DFT (r2SCAN) run on Al adatom on Al2Lu(111) (C15 structure, Al termination), lowest-energy termination, no surface reconstruction (remark: this method missed its lab check on pure metals' adatoms; uses lower magnetic states in which it wasn't relaxed) finished: migration barrier = 0.79 eV, activation energy of diffusion, formation plus migration (stoichiometric crystal at 300 °C) = 1.79 eV
DD-r2SCAN run on monoclinic HfO2 (P21/c), Mn on Hf's site, net spin 4 μB at charge +1 and 3 μB at charge 0 (remark: the spin is unsure; the host also self-traps holes; from an extrapolated curve; such barriers missed their lab check, and real ones can be far lower) finished: classical capture barrier from the configuration-coordinate curves (hole capture at charge 0) = 0.00 eV, Marcus capture barrier (hole capture at charge 0) = 0.01 eV
DFT (r2SCAN) run on Ir on Ta's site in amorphous Ta4N5, mean over sites (remark: not checked against measurements; a learned potential made the glass; sites were chosen for an easy hop of the host's atom) finished: barrier to hop into a neighbouring Ta vacancy = 1.21 eV
DFT (r2SCAN) run on amorphous Ga-Zn oxide (Ga:Zn = 1:5), O atom (bonded to 4 Zn; 3.01 Å from the defect) at an O vacancy (charge 0; the missing O was bonded to 1 Ga and 3 Zn; nearest metals Zn at 1.3 Å, Zn at 1.6 Å, Zn at 1.8 Å, Ga at 2.3 Å and Zn at 3.3 Å) (remark: such values missed their lab check; a learned potential made the glass) finished: quadrupole coupling C_Q of ¹⁷O = 1.77 MHz, field-gradient asymmetry η = 0.53
RPBE on rescaled r2SCAN geometries run on MoP (P-6m2), freestanding 1.11-nm-thick (0001)-oriented thin film, 7 atomic layers, Mo-terminated on both sides, ordered N adlayer of 5.5 atoms/nm² on the top surface (remark: this method missed its lab check on elements' work functions) finished: work function (mean of the top and bottom faces) = 4.28 eV
B3LYP-D4/C-PCM run on the fifth intermediate in the aqueous cleavage of the Si-N bond of Si(NH2)F2-N(SiH3)2 (a cluster model of silicon nitride) by HF2⁻, 3 further explicit waters, etchant at 1 mol/L, associative path; at this point: adduct finished: Si-N distance (bond to the leaving group) = 1.967 Å, Si-O distance (new bond) = 1.724 Å, angle between the new bond and the bond to the leaving group = 94 degrees
ωB97M-V//ωB97X-D3(BJ) run on gas-phase dissociative electron attachment e⁻ + SnMe2Br → SnMe2⁻ + Br (remark: not checked against measurements) finished: thermochemical threshold energy at 0 K = 1.68 eV
optB88-vdW//rev-vdW-DF2 run on the reaction HCHO* → HCO* + H* on Mo(111) (remark: the same calculation in rev-vdW-DF2 missed its lab check) finished: activation barrier from the adsorbed reactant = 0.61 eV, energy of the transition state relative to the gas-phase reactant = -1.59 eV
B2GP-PLYP-D3(BJ)//ωB97X-D3(BJ) run on the gas-phase dissociation SiF3(OSiMe3) → SiF3 + OSiMe3 (remark: not checked against measurements) finished: bond dissociation energy at 0 K = 6.31 eV
RPBE-D3//r2SCAN+rVV10 run on SiCl4 on F-functionalized α-cristobalite SiO2(101) (4.9 F per nm²), not dissociated, surface concentration 0.61E14 cm-2 (remark: not checked against measurements) finished: adsorption energy (negative if bound) = -0.33 eV
rev-vdW-DF2 with HSE06 band edges run on tetragonal BaTiO3 (P4mm), interstitial Al atom, Δμi = 0 for all elements, relative to the elemental phases (remark: the perfect host is probably unstable at 0 K; a lower state may be missing; not checked against measurements) finished: formation energy with Fermi level in mid gap = -1.63 eV, most stable charge with Fermi level in mid gap = 3 e
scalar-relativistic r2SCAN run on fluorine–gallium neutral-atom pair in isolation, lowest electronic state identified finished: energy of the next electron configuration found above the lowest (0.15 Å apart) = 0.98 eV, energy of the next electron configuration found above the lowest (0.5 Å apart) = 0.37 eV, energy of the next electron configuration found above the lowest (0.6 Å apart) = 0.16 eV, energy of the next electron configuration found above the lowest (0.7 Å apart) = 0.94 eV, energy of the next electron configuration found above the lowest (0.8 Å apart) = 0.34 eV